Simulation summary

- otherwise H-covered 4H-SiC(11-20), reaction H(g) + CH3* → CH2* + H2(g) (abstraction by a radical) at a surface Si atom, a neighbouring C bears H, 1.07 nm² cell: RPBE//r²SCAN+rVV10 (remark: not checked against measurements) energy of adsorption before reaction, with negative values for bound states 0.02 eV, energy change on going from the separated reactants to the separated products -0.28 eV
- Si(100)-(2×1):NH2,H with one NH2 and one H per dimer and the NH2 groups aligned along one side of the row, reaction N-H* + Hf(NEtMe)4 → N-Hf(NEtMe)3* + HNEtMe (first ligand exchange), 1.18 nm² cell: HSE06-D3(BJ)//r²SCAN+rVV10 (remark: not checked against measurements) energy of adsorption before reaction, with negative values for bound states -1.05 eV, energy change on going from the separated reactants to the separated products -0.86 eV, E_rxn at the most stable site found (separated products vs. separated reactants) -1.01 eV, energy change from separated reactants to products still adsorbed on the surface -1.22 eV, desorption energy E_des (gaseous product) 0.36 eV
- α-cristobalite SiO2(101) slab terminated by 4.9 single Si–OH groups per nm² of surface, etch step (*O)2Si(OH)2 + HCOOH(g) → (*O)Si(OCHO)(OH)2 + *OH (HCOOH breaking the Si-O back bond; once the site has reacted with 1 H2O), 1.63 nm² cell: HSE06-D3(BJ)//r²SCAN+rVV10 with a ωB97M-V cluster correction (remark: not checked against measurements) energy change on adsorption of the intact reactant (negative if bound) -0.83 eV, energy of the product state with respect to the non-interacting reactants 0.02 eV
- Si0.5Ge0.5(100)-(2×1), with one Cl on each dimer atom, etch step (*Ge)(*GeCl)(*Si)SiCl + Cl(g) → (*Ge)(*Si)SiCl2 + *GeCl• (Cl• breaking the Si-Ge dimer bond, from the Si side), 1.22 nm² cell: RPBE//r²SCAN+rVV10 (remark: not checked against measurements; one random arrangement of the alloy; without the halogen atom's spin-orbit coupling) energy of adsorption before the reaction step (negative if bound) -0.09 eV, reaction energy ΔE_r from the isolated reactants to the product -1.10 eV
- β-Si3N4(0001), surface coverage 6.0 NH2 nm⁻² and 6.0 NH nm⁻², reaction N-SiH2Cl* + NH3 → N-SiH2(NH2)* + HCl (co-reactant's ligand exchange; following N-H* + SiH2Cl2 → N-SiH2Cl* + HCl; the grafted Si is bonded to one NH of the surface), 1.50 nm² cell: HSE06-D3(BJ)//r²SCAN+rVV10 (remark: not checked against measurements) energy of adsorption before reaction, with negative values for bound states -0.32 eV, energy change on going from the separated reactants to the separated products 0.63 eV, energy change from separated reactants to products still adsorbed on the surface -0.01 eV, desorption energy E_des (gaseous product) 0.64 eV
- Ge(100)-(2×1), with one H on each dimer atom, reaction Ge-H* + TiCl4 → Ge-TiCl3* + HCl (ligand exchange on a hydrogen-ended surface), 1.28 nm² cell: HSE06-D3(BJ)//r²SCAN+rVV10 with a ωB97M-V cluster correction (remark: not checked against measurements) energy of adsorption before reaction, with negative values for bound states -0.60 eV, energy change on going from the separated reactants to the separated products 0.56 eV, energy change from separated reactants to products still adsorbed on the surface 0.34 eV, desorption energy E_des (gaseous product) 0.22 eV
- AlN(10-10), with one NH2 on each top Al and one H on each top N, reaction N-AlMeCl* + NH3 → N-AlCl(NH2)* + CH4 (co-reactant's ligand exchange; following N-H* + AlMe2Cl → N-AlMeCl* + CH4; the grafted Al is bonded to one N and one NH2 of the surface), 0.93 nm² cell: r²SCAN+rVV10 (remark: not checked against measurements) energy of adsorption before reaction, with negative values for bound states -0.45 eV, energy change on going from the separated reactants to the separated products -1.08 eV, E_rxn at the most stable site found (separated products vs. separated reactants) -1.14 eV, energy change from separated reactants to products still adsorbed on the surface -1.31 eV, desorption energy E_des (gaseous product) 0.23 eV
- bare Rh(111), reaction Hf(NMe2)4 → Hf(NMe2)3* + NMe2* (dissociative adsorption), 0.99 nm² cell: RPBE//r²SCAN+rVV10 (remark: not checked against measurements; its electronic state is in doubt; r2SCAN+rVV10's magnetism here may be an artefact) energy of adsorption before reaction, with negative values for bound states 0.33 eV, overall reaction energy, from the separated reactants to the product 1.03 eV, best-site reaction energy, separated reactants to product (best of the sites found) 0.47 eV
- β-phase ZrF4(100) with a single added ZrF4 unit, ligand transfer F* + TiCl4 → Cl* + TiFCl3, which hands Cl to the added Zr atom (originally bonded to 6 F), 1.54 nm² cell: r²SCAN+rVV10 (remark: not checked against measurements) energy of adsorption before the reaction step (negative if bound) -1.16 eV, energy change of reaction, separated reactants to products after desorption 0.06 eV, reaction energy with products still adsorbed, relative to the separated reactants -0.97 eV, desorption energy of the product molecule 1.04 eV
- bare r-TiO2(110) (r = rutile), ligand transfer O* + CCl4 → O-CCl3* + Cl*, which hands Cl to a top Ti atom (originally bonded to 5 O), 1.15 nm² cell: r²SCAN+rVV10 (remark: not checked against measurements; sensitive to the slab's thickness) energy of adsorption before the reaction step (negative if bound) -0.73 eV
- hydroxylated monoclinic ZrO2(-111), with 2.3 terminal OH, 2.3 bridging OH and 2.3 H2O per nm², etch step *Zr + *OH + HF(g) → *Zr-F + H2O(g) (HF turning OH into H2O), 1.33 nm² cell: r²SCAN+rVV10 (remark: not checked against measurements) energy change on adsorption of the intact reactant (negative if bound) -0.85 eV, ΣE(isolated products) − ΣE(isolated reactants) -0.33 eV, reaction energy E_rxn (separated reactants to separated products, best of the sites sampled) -0.51 eV, relative energy of the adsorbed product state (separated reactants = 0) -1.53 eV
- bare monoclinic HfO2(-111), etch step *HfCl + HCl(g) → *HfCl-Cl + H (on 1 O) (HCl splitting its H-Cl bond; once the site has reacted with 1 HCl), 1.31 nm² cell: ωB97M-V//r²SCAN+rVV10 (remark: not checked against measurements) energy of adsorption before the reaction step (negative if bound) -0.66 eV
- clean (100) facet of MgO, etch step *Mg + *OH + HBr(g) → *Mg-Br + H2O(g) (HBr turning OH into H2O; once the site has reacted with 1 HBr), 1.41 nm² cell: RPBE//r²SCAN+rVV10 (remark: not checked against measurements) energy change on adsorption of the intact reactant (negative if bound) -0.25 eV, ΣE(isolated products) − ΣE(isolated reactants) 0.49 eV, relative energy of the adsorbed product state (separated reactants = 0) 0.64 eV, desorption energy E_des of the volatile product -0.16 eV
- fluorinated wurtzite ZnO(0001), with 5.6 bridging F per nm², etch step *ZnF + HF(g) → *ZnF-F + H (on 1 O) (HF splitting its H-F bond), at a site with one O that starts bonded to Zn at 1.93, Zn at 1.93, Zn at 1.93 and Zn at 1.98 Å, 1.08 nm² cell: rev-vdW-DF2//r²SCAN+rVV10 (remark: not checked against measurements; the polar slab has an unscreened field) energy change on adsorption of the intact reactant (negative if bound) -0.90 eV, energy of the product state with respect to the non-interacting reactants -0.14 eV
- InN(0001) with H background coverage around the reaction site, reaction In(CH3)3(g) + NH2* → NH(In(CH3)2)* + CH4(g) (exchange with a surface group; the two bonds swap partners) at a surface In atom, H on three top atoms in four, a neighbouring In bears H, 1.30 nm² cell: RPBE//r²SCAN+rVV10 (remark: not checked against measurements; the surface rearranged as it relaxed) energy of adsorption before reaction, with negative values for bound states 0.31 eV, energy change on going from the separated reactants to the separated products -0.62 eV, energy change from separated reactants to products still adsorbed on the surface -0.46 eV, desorption energy E_des (gaseous product) -0.16 eV
- bare WC(0001), ending in W, etch step CCl4(g) → CCl3 (on 3 W) + Cl (on 3 W) (CCl4 breaking its C-Cl bond), 0.88 nm² cell: RPBE//r²SCAN+rVV10 (remark: not checked against measurements) energy of adsorption before the reaction step (negative if bound) -0.36 eV, reaction energy ΔE_r from the isolated reactants to the product -1.95 eV
- otherwise clean GaAs(110), reaction PH3(g) + CH3* → PH2* + CH4(g) (exchange with a surface group; the molecule's H atom bonds to the surface group's C atom, and the rest of the molecule stays on the surface) at a surface Ga atom, a neighbouring As bears H, 1.35 nm² cell: rev-vdW-DF2//r²SCAN+rVV10 (remark: not checked against measurements) energy of adsorption before reaction, with negative values for bound states -0.72 eV, energy change on going from the separated reactants to the separated products -0.71 eV, energy change from separated reactants to products still adsorbed on the surface -0.88 eV, desorption energy E_des (gaseous product) 0.17 eV